First-principles data

Crystal & Symmetry & Case & Method & Remark & Result \\
\hline
amorphous In-Ga oxide (In:Ga = 3:1) & - & O atom (bonded to 2 In and 1 Ga at 1.86 to 2.18 Å), defect-free, quenched sample 8 & HSE06 on r2SCAN geometries & such values missed their lab check; a learned potential made the glass & ¹⁷O quadrupolar coupling constant C_Q 4.27 MHz \\
reaction AlH3(N(CH3)3)* → AlH2(N(CH3)3)* + H* on Al/Rh-terminated RhAl(110) precovered with 3.0 PF3 per nm² & - & A = 1.01 nm² & harmonic transition-state theory on RPBE//rev-vdW-DF2 & may be too fast, as any rise to the separated fragments isn't counted & lg(k_fwd/s⁻¹) at 200 °C 12.6; lg(k_fwd/s⁻¹) at 300 °C 12.7; lg(k_fwd/s⁻¹) at 400 °C 12.7; log10(sr) at 300 °C, with sr the reactive sticking coefficient without blocking by the layer 0.0 \\
slab of Si0.5Ge0.5(100)-(2×1) with each dimer atom capped by a single H and HF subsequently added at an areal density of 2.4 nm⁻² & - & recoil ejection of SiH2 from the surface, whole SiH2 group kicked along the outward surface normal, 2 Si–Ge bonds to the surface, group's Si atom 2.95 Å below the topmost atom, 1.22 nm² cell, 0 K & DFT-r2SCAN & - & mean Si-Ge bond length between it and the substrate before the kick 2.38 Å; group-internal mean Si–H bond length, pre-kick 1.48 Å; initial net Bader charge of the group 0.27 e \\
a-Al2SiO5 & - & reaction Si-O + HCl → Si-Cl + H-O of one molecule with one Si-O bond, mean of representative bonds, n = 3 & r2SCAN on r2SCAN+rVV10 geometries & the same calculation in r2SCAN+rVV10 missed its lab check on reaction energies; a learned potential made the glass; the search is unsure in glasses with a metal; many such bonds gave no path; at some sites it includes a lasting rearrangement of the glass & ΔrE relative to the infinitely separated molecule and glass, negative if exoergic 1.89 eV \\
reaction Ir(MeCp)(cod)* → Ir(cod)* + (MeCp)* on Ir(111) precovered with 5.0 O per nm² & - & 1.61 nm² cell, cod: 1,5-cyclooctadiene & harmonic transition-state theory on rev-vdW-DF2 & this method missed its lab check on clean surfaces' barriers; the barrier may be too high, as the path starts above the reactants' lowest state; the saddle is mainly another motion than the bond's breaking; may be too fast, as any rise to the separated fragments isn't counted & lg(k_fwd/s⁻¹) at 200 °C 2.2; lg(k_fwd/s⁻¹) at 300 °C 4.1; lg(k_fwd/s⁻¹) at 400 °C 5.5 \\
amorphous silicon oxycarbide with 9% C and no H (modelled as Si42C10O64) & - & reaction Si-O + HBr → Si-Br + H-O of one molecule with one Si-O bond, at one 1.65 Å bond picked for a low transition state, with the attacked Si bonded to 3 O and 1 C, and the leaving O to 2 Si at an angle of 92° to the bond, with the molecule beside it, before it reacts & r2SCAN+rVV10 & the glass is a bond-switching model & net atomic charge on the attacked Si (Bader) 3.13 e; net atomic charge of the leaving O from Bader analysis -1.58 e; Bader charge of the bromine from the molecule -0.31 e; AIM charge on the hydrogen atom being transferred 0.29 e \\
Pmc21 MgZnO2 doped with 2.6×10^21 cm^-3 In on Zn sites (12.5% substitution) & - & ordered alloy, periodically repeated neutral dopants, lattice constants fixed at the undoped r2SCAN values, no SOC & LAK on r2SCAN geometries & not checked against measurements & valence-band shift ΔEv relative to the undoped crystal, aligned at the host cores -0.106 eV; band-unfolding weight of the VBM state 94 %; atom-projected weight of In at the valence band edge EV 0.3 %; dopant-induced CB edge shift (host-core reference) -0.382 eV; fraction of spectral weight preserved at the conduction band edge 96 %; In contribution to the conduction band minimum 18 % \\
V_O + 2 F near the a-ZrO2/a-Al2O3 interface & - & a-Al2O3 side of interface 1, d = 0.1 Å & TASK & one site in one model; one charge is only metastable; the glass itself may hold the carrier; a nearby site is lower; a lower state of another sort isn't counted; includes a wider rearrangement of the stack; involves a charge at which the stack's own anions bond to each other; its depth differs with its charge; the same calculation in HSE06 missed its lab check & (+2/0) charge transition level above the a-ZrO2 VBM 0.00 eV \\
amorphous In-Ga-Zn-O (In:Ga:Zn = 1:4:1) & - & O atom (bonded to 2 Ga and 2 Zn; 3.05 Å from the defect) at interstitial H (charge -1; as a hydroxyl; nearest metals Ga at 2.4 Å, Ga at 2.6 Å, Zn at 2.7 Å, Ga at 2.8 Å and In at 3.0 Å) & LAK on r2SCAN geometries & such values missed their lab check; a learned potential made the glass; it may ionize in a larger cell; metals trap two of the electrons, and in HSE06 such forms are almost never as stable as charge +1 & ¹⁷O quadrupolar coupling constant C_Q 1.36 MHz \\
Si (elemental silicon) & - & substitutional gold impurity next to an interstitial chromium atom (Au_Si–Cr_i), charge +1, spin 1, about C3v symmetry, nucleus: Si with 3 Si at 2.35 to 2.40 Å, 1 Au at 2.49 Å and 1 Cr at 2.72 Å, 2.72 Å from the atom with the most spin, mean of 3 alike & r2SCAN on HSE06 geometries & may be spin-contaminated & Voronoi spin population of the atom -0.156 electrons \\
theta-aluminum(III) oxide & - & hafnium-on-aluminum substitution next to a magnesium-on-aluminum substitution (HfAl–MgAl), lowest-energy configuration for each charge state & DFT-r2SCAN & the supercell may bias an open shell's anisotropy; not checked against measurements & gradient of formation energy against tensile biaxial strain, (001) plane, charge -1, p-type limit (EF at VBM) -400 meV/%; linear coefficient of E_f(ε) for uniaxial stress in the [100] direction, ε > 0 in tension, charge state -1, εF at the VBM -99 meV/% \\
reaction Si2Cl6* → 2 SiCl3* on Si-terminated PtSi(011) (axes b < a < c) precovered with 3.8 PF3 per nm² & - & A = 1.58 nm² & harmonic transition-state theory on optB88-vdW//rev-vdW-DF2 & the same calculation in rev-vdW-DF2 missed its lab check on clean surfaces' barriers; the layer has a lower arrangement that the search missed; the surface itself rearranges; only an estimate, as no saddle converged; may be too fast, as any rise to the separated fragments isn't counted & lg(k_fwd/s⁻¹) at 200 °C 1.6; lg(k_fwd/s⁻¹) at 300 °C 3.3; lg(k_fwd/s⁻¹) at 400 °C 4.5; log10(sr) at 300 °C, with sr the reactive sticking coefficient without blocking by the layer -7.9 \\
SiO2/Si3N4 stack & - & Si atom (bonded to 4 N at 1.66 to 1.85 Å; 2.8 Å from the defect's centre; 4.5 Å into the amorphous Si3N4 from the other interface) at a Si dangling bond (backed by three N) with Sb in place of the Si (charge +1; spin moment 1 μB; 6.7 Å into the amorphous Si3N4 from the interface) in a stack & HSE06 ΔSCF & atoms' shifts narrowly missed their lab check; one small model of the interface; the mean of any spin-split line; the frozen core made Si's shifts 12% too large in test molecules & Si 2p BE shift vs. the same atom without the defect 0.42 eV \\
the aqueous cleavage of the Si-N bond of Si(NH2)2(OH)-NH2 (a cluster model of silicon nitride) by HF with H3PO4 & - & 3 further explicit waters, etchant at 1 mol/L, its parts already together, associative path & ωB97M-V/C-PCM//B3LYP-D4 & this method missed its lab check & reactant-complex free energy at 25 °C, referenced to the free reactants -16.9 kJ mol⁻¹; G(TS1) − G(separated reactants) for Si–F bond formation with H transfer at 25 °C -3.7 kJ mol⁻¹; relative Gibbs energy of intermediate 1 (adduct, 25 °C, separated reactants = 0) -51.4 kJ mol⁻¹; free energy of intermediate 2 (an adduct) with respect to the isolated reactants at 25 °C -23.5 kJ mol⁻¹; G_rel of the 3rd intermediate (adduct, T = 25 °C, zero at isolated reactants) -84.4 kJ mol⁻¹; ΔG_IM4 relative to the sum of the isolated reactants (adduct, T = 25 °C) -46.4 kJ mol⁻¹ \\
α-cristobalite SiO2(101) surface with 2.4 OSi(CH3)3 and 2.4 OH groups per nm² & - & Cl atom (bonded to Nb; Cl-Nb 2.27 Å) of intact adsorbed NbCl5, adsorbed at a surface density of 0.61 × 10¹⁴ per cm² & PBEsol ΔSCF on r2SCAN+rVV10 geometries & its lab check passed, but had no case like this; one of several forms of this termination & Cl 2p3/2 binding energy (referenced to the vacuum level of the adsorbate-free surface, calibrated to one measured line) 204.51 eV \\
cleavage of the Si-N bond in Si(NHSiH3)(NH2)2-NH2 (Si3N4 cluster model) by aqueous HF in the presence of H3PO4 & - & microsolvated by 3 additional H2O, c(preassociated etchant) = 1 mol/L, associative path & LC-ωPBE-D3(BJ)/SMD//B3LYP-D4 & this method missed its lab check & reactant-complex free energy at 25 °C, referenced to the free reactants -26.9 kJ mol⁻¹; Gibbs energy of activation Δ‡G for TS1 measured from the isolated reactants (formation of the Si-O bond, 25 °C) -5.8 kJ mol⁻¹; relative Gibbs energy of intermediate 1 (adduct, 25 °C, separated reactants = 0) -88.8 kJ mol⁻¹; free energy of the second transition state (Si–F bond formation and hydrogen transfer) with respect to the isolated reactants at 25 °C -12.7 kJ mol⁻¹; free energy of intermediate 2 (an adduct) with respect to the isolated reactants at 25 °C -90.9 kJ mol⁻¹; G_rel of the 3rd intermediate (adduct, T = 25 °C, zero at isolated reactants) -118.4 kJ mol⁻¹ \\
monoclinic HfO2 & - & substitutional Tc impurity at the Hf site, charge +2, spin 1/2, about C1 symmetry, nucleus: O with 1 Tc at 2.00 Å and 3 Hf at 2.22 to 2.38 Å, 2.0 Å from the atom with the most spin & DFT-HSE06 & - & ¹⁷O Fermi contact term -2.09 MHz; ¹⁷O dipolar hyperfine coupling T (A∥ = a_iso + 2T) -9.61 MHz; e²qQ/h for ¹⁷O -5.51 MHz; quadrupolar asymmetry parameter ηQ 0.27; Voronoi spin population of the atom 0.038 electrons; spin-up minus spin-down p occupation in the atom's PAW sphere 0.023 electrons \\
orthorhombic Ni2Si (dinickel silicide) & Pnma & dissolved Ga, Δμi ≤ 0 and vacancy E_f ≥ 0 as the only bounds on the rich limits, no limits from other compounds & PBEsol on r2SCAN geometries & the same calculation in r2SCAN missed its lab check & activation energy for Ni-vacancy-mediated diffusion at equilibrium under Ni-rich conditions, referenced to the most stable site 5.20 eV; activation energy for Ni-vacancy-mediated diffusion at equilibrium under Si-rich conditions, referenced to the most stable site 1.45 eV \\
the reaction Cu(C2H5)* + H* → Cu* + C2H6* on Al/Cu-terminated θ-CuAl2(101) & - & - & r2SCAN+rVV10//rev-vdW-DF2 & this method puts whole depositions too far uphill & reaction energy relative to isolated adsorbed species, without coadsorbate interactions -0.17 eV \\
NbSi2 & P6222 & interstitial Ge & RPBE on r2SCAN geometries & not checked against measurements; it pushes an atom of Si off its site & dissolution energy of Ge, referenced to bulk Ge 3.64 eV \\
MgO (magnesium monoxide) & - & silver-on-magnesium substitution (AgMg), charge +2, spin 1/2, about D4h symmetry, nucleus: Mg with 6 O at 2.04 to 2.11 Å, 4.28 Å from the atom with the most spin, mean of 2 alike & r2SCAN on HSE06 geometries & - & ²⁵Mg nuclear quadrupole coupling constant 0.24 MHz; Voronoi spin population of the atom 0.009 electrons \\
tetragonal (P42/nmc) Hf0.5Zr0.5O2 with La on 6.25% of the cation sites, Y on 6.25% of the cation sites and compensating vacancies on 3.12% of the O sites & - & stress-free, one quasi-random Hf14Zr14La2Y2O62 cell & r2SCAN+rVV10 & - & mean Born effective charge on La atoms 4.22 e; mean Born effective charge on Hf atoms 5.23 e; mean Born effective charge on Zr atoms 5.36 e; mean Born effective charge on Y atoms 4.00 e; mean Born effective charge on O atoms -2.66 e \\
amorphous In-Ga-Zn-O (In:Ga:Zn = 4:1:1) & - & O atom (bonded to 2 In and 1 Zn; 2.88 Å from the defect) at an O vacancy holding two H (charge 0; as two H on metals; the missing O was bonded to 4 In; nearest metals In at 2.1 Å, In at 2.2 Å, In at 2.3 Å, In at 2.4 Å and Ga at 3.2 Å) & LAK on r2SCAN geometries & such values missed their lab check; a learned potential made the glass & ¹⁷O quadrupolar coupling constant C_Q 3.71 MHz \\
amorphous In-Ga-Zn-O (In:Ga:Zn = 3:2:1) & - & nearest metal to an H on metal at interstitial H (charge -1) & HSE06 on r2SCAN geometries & such values missed their lab check; a learned potential made the glass; some sites include a lasting rearrangement of the glass; most sites probably have a lower form & max abs(C_Q) of ⁷¹Ga for 9 sites with Ga as that atom 30.7 MHz; 1σ dispersion of the absolute quadrupole coupling constant C_Q of gallium-71 over 9 sites occupied by gallium 6.0 MHz; mean absolute value of the quadrupole coupling C_Q of ⁷¹Ga at the 3 sites bonded to 3 O atoms and 1 H atoms 21.0 MHz; mean absolute value of the quadrupole coupling C_Q of ⁷¹Ga at the 4 sites bonded to 4 O atoms and 1 H atoms 20.2 MHz \\
(111) face of TiN with NH filling all positions of the missing next nitrogen layer & - & F atom (bonded to Hf; accepting an H bond from N; one of 4 alike) of intact adsorbed HfF4, adsorbed at a surface density of 1.08 × 10¹⁴ per cm² & r2SCAN ΔSCF on r2SCAN+rVV10 geometries & its lab check passed, but had no case like this; an idealized termination & F 1s core-level binding energy relative to EF (calibrated against one experimental peak) 683.73 eV \\
third transition structure of water cleaving the Si-O bond of SiF3-OSiH3 (SiO2 cluster model) in aqueous solution & - & no further explicit waters, etchant at 1 mol/L, associative path; at this point: Si-O breaks & B3LYP-D4/C-PCM & - & distance between the central Si and the leaving O 2.484 Å; imaginary frequency magnitude 49 1/cm \\
amorphous In-Zn-O with In:Zn = 1:1 & - & O atom (bonded to 2 In and 2 Zn at 2.03 to 2.20 Å), melt-quench model no. 7, without defects & DFT-r2SCAN & such values missed their lab check; a learned potential made the glass & ¹⁷O quadrupolar coupling constant C_Q -2.71 MHz; ηQ 0.67 \\
β-carborundum & - & interstitial nitrogen atom (N_i), total magnetization (μB): 1 for q = +2, 0 for q = +1 & r2SCAN + one-dimensional multiphonon theory with HSE06 coupling & the spin is unsure; a lower electronic state was found; other routes probably dominate; such values missed their lab check badly, and real capture can be far faster & direct MPE electron capture cross section at room temperature (initial charge +2) 3.7e-23 cm²; σp (direct multiphonon, 300 K, q = +1) 5e-20 cm² \\
gas-phase reaction MoOCl4 + Si(OSiH3)3 → MoOCl3 + SiCl(OSiH3)3 & - & second reactant: a molecular model of an E′ centre, which is a threefold Si with an unpaired electron; surface modeled: silica & ωB97X-D3(BJ) & - & reaction entropy ΔSr (298 K, 1 bar) 13.8 J/(mol K) \\
amorphous In-Ga-Zn-O (In:Ga:Zn = 3:1:1) & - & O atom (bonded to 1 In, 1 Ga and 1 Zn; 1.65 Å from the defect) at interstitial H (charge +1; as a hydroxyl; nearest metals Zn at 2.2 Å, In at 2.4 Å, In at 2.6 Å, Ga at 2.6 Å and In at 2.9 Å) & HSE06 on r2SCAN geometries & such values missed their lab check; a learned potential made the glass & ¹⁷O quadrupolar coupling constant C_Q -4.66 MHz \\
β-Si3N4(0001) (NH2: 6.0 nm⁻², NH: 6.0 nm⁻²) & - & band of the Si-N stretch of NH2 bonded to Si (3 modes per cell) at the reacting site before the step N-H* + Mo(NtBu)2(NMe2)2 → N-Mo(NtBu)2(NMe2)* + HNMe2, simulation cell of 1.5 nm² & DFT-PBEsol & not checked against measurements; rough, from few k-points & in-plane IR intensity per cell (x + y) 320 km/mol \\
Bi substituting for Au at the Σ7 (321)[-111] symmetric tilt grain boundary in fcc Au & - & one Bi atom per 0.32 nm² of boundary, pulled along its normal at 0 K with the lateral lattice held, 44-site bicrystal 5.1 Å across at its narrowest with boundaries 12 Å apart & DFT-r2SCAN & a rearranged structure's, as its atoms slid first & average of the two in-plane normal stresses at the normal-stress maximum, tension positive 6.3 GPa; shear traction on the boundary plane at the peak normal stress 0.0 GPa \\